Simulation summary

| crystal | symmetry | case | measured | theory | remark | result |
|---|---|---|---|---|---|---|
| L12 Pt3Ag | Pm-3m | Lu substituting for Ag, 1 in 8 | - | r2SCAN | doubtful | substitution energy E_sub -4.33 eV |
| ScZr2Zn6 | P6/mmm | - | - | LDA | doubtful: it includes the strain energy of another functional's geometry | formation enthalpy -0.35 eV per atom |
| monoclinic As3 Ga5 In2 P4 | Cm | - | - | LDA | - | computed widest DOS gap near the Fermi level EF 0.473 eV; computed HOMO-LUMO energy gap ΔEHL 0.473 eV |
| tetragonal LaPt3Sb (lanthanum platinum antimonide) | I4mm | - | - | HSE06 | - | computed band gap 0.00 eV |
| monoclinic Al1 C1 Ga6 N6 | C2 | middle pair | - | r2SCAN | doubtful | energy change ΔE on forming the pair from isolated defects -0.040 eV |
| VSe2 (vanadium selenide) | - | I substitutional on Se in a sheet, 4.17% I | - | HSE06 | - | net spin magnetization integrated over the cell 13 μB; largest single-site spin moment (m_max) 1.475 μB |
| (10-10)-oriented hexagonal intermetallic LaPdGa surface | P-62m | 12.4 Å film | - | r2SCAN | - | average distance from each atom to its closest neighbor 2.779 angstrom; vertical distance between the film's topmost and bottommost nuclei 11.27 angstrom; shortest nearest-neighbor distance 2.644 angstrom |
| trigonal TaAlN2 (tantalum aluminum nitride) | P3m1 | - | - | r2SCAN | - | bulk modulus K 211 GPa |
| ThIr2Ge2 | Cmme | In substituting for Ge (5-fold site), 1 in 12 | - | HSE06 | - | substitution energy E_sub 1.62 eV |
| Sn4BiTe5 | R-3m | neutral Te vacancy (site 1 of 3), 30-atom cell | - | r2SCAN | - | average outward displacement of the defect's nearest neighbors -0.694 angstrom; maximum displacement of a host atom from its unrelaxed position 1.706 angstrom |
| ilmenite MgTiO3 | - | Y substitutional on Mg, 1 in 8 | undoped MgTiO3 (geikielite, R-3): band gap 3.7 eV | HSE06 | - | computed widest DOS gap near the Fermi level EF 3.714 eV; computed HOMO-LUMO energy gap ΔEHL 1.670 eV; net spin magnetization integrated over the cell 1 μB; largest single-site spin moment (m_max) 0.674 μB |
| tetragonal Sc4Hf4Bi3As (scandium hafnium bismuth arsenide) | I4mm | - | - | PET-OMAD-S (machine-learned potential) | - | volume 22.4 A^3/atom |